ordered Ba0.5Ca0.5Zn in R3m
functional: LDA
density of states within about 0.2 eV of the Fermi energy: 0.909 states/eV per atom
mean Fermi velocity ⟨v_F⟩: 3.044 10⁵ m/s

C6Br4O6Ru2 in C2/m, under 4 GPa pressure
functional: PBE0
calculated E_g (direct): 4.190 eV